AgCu<sub>5</sub> (space group No. 123), uniaxially strained by -0.75% along [110] by PET-OMAD-S (machine-learned potential) → ΔE vs. the undeformed cell 0.184 meV/atom, uniaxial stress σ (positive in tension) -0.647 GPa
Ag<sub>4</sub>Cl<sub>3</sub>Br (space group No. 121), uniaxially strained by +1.5% along [001] by DFT-PBEsol → ΔE vs. the undeformed cell 0.073 meV/atom, uniaxial stress σ (positive in tension) 0.060 GPa
Mg3NSb (space group Pm-3m), +1.6% biaxial strain in the (001) plane by vdW-DF-cx → ΔE vs. the undeformed cell 4.450 meV/atom, average in-plane stress (tensile positive) 2.501 GPa
zinc blende InSb (space group No. 216), uniaxially strained by +1% along [110] by PET-OMAD-S+D3(BJ) (machine-learned potential) → ΔE vs. the undeformed cell 0.492 meV/atom, uniaxial stress σ (positive in tension) 0.496 GPa
Zn4AsPN6 (space group Cm), +2% biaxial strain in the (010) plane, other dimensions held by DFT-PBEsol → ΔE vs. the undeformed cell 11.08 meV/atom, average in-plane stress (tensile positive) 7.805 GPa
PbCl<sub>2</sub> (space group No. 11), biaxial ε<sub>∥</sub> = +1%, (100) plane by vdW-DF2 → ΔE vs. the undeformed cell 0.585 meV/atom, average in-plane stress (tensile positive) 0.275 GPa
LaGaSe<sub>2</sub> (space group No. 4), +3% (001) biaxial strain, out-of-plane dimension fixed by DFT-r2SCAN → ΔE vs. the undeformed cell 18.14 meV/atom, average in-plane stress (tensile positive) 3.561 GPa
wurtzite AlAs (space group P63mc), -1.2% uniaxial strain along [0001] by DFT-r2SCAN → ΔE vs. the undeformed cell 1.554 meV/atom, uniaxial stress σ (positive in tension) -1.809 GPa
Sn<sub>2</sub>Si<sub>3</sub>Ge<sub>3</sub> (space group No. 6), uniaxially strained by +2% along [001] by DFT-PBEsol → ΔE vs. the undeformed cell 3.482 meV/atom, uniaxial stress σ (positive in tension) 2.308 GPa
ZnTe (space group No. 181), biaxial ε<sub>∥</sub> = -1.2%, (11-20) plane by DFT-PBEsol → ΔE vs. the undeformed cell 2.553 meV/atom, average in-plane stress (tensile positive) -1.269 GPa
Y2AlN3 (space group Immm), +1.6% biaxial strain in the (010) plane by r²SCAN+D3(BJ)-ATM → ΔE vs. the undeformed cell 7.591 meV/atom, average in-plane stress (tensile positive) 5.722 GPa
Y<sub>2</sub>Se<sub>3</sub> (space group No. 12), biaxial ε<sub>∥</sub> = +3%, (001) plane by DFT-r2SCAN → ΔE vs. the undeformed cell 14.16 meV/atom, average in-plane stress (tensile positive) 2.501 GPa
YScAu<sub>2</sub>Ge<sub>2</sub> (space group No. 156), biaxial ε<sub>∥</sub> = +0.8%, (0001) plane by rev-vdW-DF2 → ΔE vs. the undeformed cell 1.771 meV/atom, average in-plane stress (tensile positive) 1.837 GPa
InGaZnO<sub>4</sub> (space group No. 160), +2% (0001) biaxial strain, out-of-plane dimension fixed by DFT-r2SCAN → ΔE vs. the undeformed cell 10.99 meV/atom, average in-plane stress (tensile positive) 7.434 GPa
KNaTl2I4 (space group P2/m), +1.5% uniaxial strain along [100] by DFT-PBEsol → ΔE vs. the undeformed cell 0.324 meV/atom, uniaxial stress σ (positive in tension) 0.176 GPa
InAlSb<sub>2</sub> (space group No. 160), biaxial ε<sub>∥</sub> = +1.5%, (0001) plane by DFT-r2SCAN → ΔE vs. the undeformed cell 4.723 meV/atom, average in-plane stress (tensile positive) 1.522 GPa
ZnGeO<sub>3</sub> ilmenite, biaxial ε<sub>∥</sub> = -2.4%, (0001) plane by rigid-ion Morse (force field) → ΔE vs. the undeformed cell 17.92 meV/atom, average in-plane stress (tensile positive) -12.72 GPa
PbSn<sub>4</sub>SeTe<sub>4</sub> (space group No. 107), biaxial ε<sub>∥</sub> = +2%, (100) plane by DFT (LDA) → ΔE vs. the undeformed cell 5.369 meV/atom, average in-plane stress (tensile positive) 1.355 GPa
Mg2LaHgP3 (space group P63/mmc), +2.4% uniaxial strain along [11-20] by DFT-r2SCAN → ΔE vs. the undeformed cell 3.999 meV/atom, uniaxial stress σ (positive in tension) 2.369 GPa
CdSiF<sub>6</sub> (space group No. 148), biaxial ε<sub>∥</sub> = -2%, (10-10) plane by DFT-r2SCAN → ΔE vs. the undeformed cell 2.259 meV/atom, average in-plane stress (tensile positive) -1.480 GPa
PbHfO<sub>3</sub> (space group No. 160), biaxial ε<sub>∥</sub> = -1.5%, (0001) plane by WC → ΔE vs. the undeformed cell 5.909 meV/atom, average in-plane stress (tensile positive) -4.320 GPa
Ba<sub>3</sub>SrNb<sub>2</sub>O<sub>9</sub> (space group No. 164), biaxial ε<sub>∥</sub> = -3%, (10-10) plane by r²SCAN+D3(BJ)+SOC → ΔE vs. the undeformed cell 16.61 meV/atom, average in-plane stress (tensile positive) -5.867 GPa
LiScPtSn (space group No. 216), biaxial ε<sub>∥</sub> = +2%, (001) plane by DFT-r2SCAN → ΔE vs. the undeformed cell 6.047 meV/atom, average in-plane stress (tensile positive) 2.937 GPa
Al<sub>4</sub>NP<sub>2</sub>As (space group No. 25), uniaxially strained by -1% along [001] by DFT-PBEsol → ΔE vs. the undeformed cell 0.390 meV/atom, uniaxial stress σ (positive in tension) -0.684 GPa
CaZr<sub>2</sub>TeO<sub>8</sub> (space group No. 65), biaxial ε<sub>∥</sub> = +1.5%, (001) plane by DFT-r2SCAN → ΔE vs. the undeformed cell 5.657 meV/atom, average in-plane stress (tensile positive) 4.631 GPa
beta-NiAl, [110], [001] shear strain component = +3% by EAM (force field) → ΔE vs. the undeformed cell 3.882 meV/atom, shear stress 3.653 GPa
CdLa3O (space group Pm-3m), -1% uniaxial strain along [110] by DFT-PBEsol → ΔE vs. the undeformed cell 0.656 meV/atom, uniaxial stress σ (positive in tension) -0.857 GPa
MgBeGe<sub>2</sub>P<sub>4</sub> (space group No. 82), biaxial ε<sub>∥</sub> = -3.6%, (001) plane by DFT (LDA) → ΔE vs. the undeformed cell 20.60 meV/atom, average in-plane stress (tensile positive) -4.985 GPa
CuInSSe (space group No. 24), uniaxially strained by -2.25% along [001] by DFT-r2SCAN → ΔE vs. the undeformed cell 1.508 meV/atom, uniaxial stress σ (positive in tension) -0.920 GPa
B31 NiSi, +2% (100) biaxial strain, out-of-plane dimension fixed by GFN1-xTB (tight binding) (remark: doubtful: it relaxed to a cell whose proportions differ from the given one's by over 8%) → ΔE vs. the undeformed cell 6.433 meV/atom, average in-plane stress (tensile positive) 3.210 GPa
MgSiO<sub>3</sub> (space group No. 72), [001], [010] shear strain component = +1.12% by DFT-PBEsol → ΔE vs. the undeformed cell 0.252 meV/atom, shear stress 0.509 GPa
MgBe<sub>2</sub>SeS<sub>2</sub> (space group No. 9), uniaxially strained by -1.2% along [001] by r²SCAN+D4 → ΔE vs. the undeformed cell 0.854 meV/atom, uniaxial stress σ (positive in tension) -1.251 GPa